Within r²SCAN+U+rVV10, Br2Cl5Mn2Rb3 (No. 139) (at 300 K) is found to have a lattice thermal conductivity (a) of 1.1 W/(m K), a lattice thermal conductivity (b) of 1.1 W/(m K) and a lattice thermal conductivity (c) of 0.55 W/(m K).

palladium(II) selenite (PdSeO3) (No. 62) (at 300 K) was studied in r2SCAN, where its lattice thermal conductivity (a) equals 5.3 W/(m K), its lattice thermal conductivity (b) equals 12 W/(m K) and its lattice thermal conductivity (c) equals 3.4 W/(m K).

LiRbS (No. 129) (at 300 K) was studied in r2SCAN, where its lattice thermal conductivity equals 2.5 W/(m K), its isotopically pure lattice thermal conductivity equals 2.5 W/(m K), its lattice thermal conductivity in 100 nm grains equals 1.7 W/(m K), its lattice thermal diffusivity equals 1.5 mm²/s, its isochoric heat capacity equals 1.61 MJ/(m³ K) and its heat capacity weighted anharmonic linewidth percent of frequency equals 4.5.

Ca2InLaSe4 (No. 10) (at 600 K) was studied in r²SCAN+rVV10 (remark: These force constants put the top of the spectrum at 230 cm⁻¹, where frozen waves give 243, so the fit is doubtful), where its lattice thermal conductivity equals 0.99 W/(m K), its isotopically pure lattice thermal conductivity equals 1.0 W/(m K), its lattice thermal conductivity in 100 nm grains equals 0.88 W/(m K), its lattice thermal diffusivity equals 0.68 mm²/s, its isochoric heat capacity equals 1.46 MJ/(m³ K) and its heat capacity weighted anharmonic linewidth percent of frequency equals 5.6.